DFT results

Q: What does HSE06 (relaxed in HSE06) give for H interstitial in amorphous In-Ga-Sn-O (In:Ga:Sn = 1:1:1) (mean value over the sites) (remark: a learned potential made the glass; probably too shallow; leaves out levels buried in the valence band, so may be too shallow)?
A: The filled Kohn-Sham level of H relative to the conduction band minimum (charge -1) is -1.90 eV.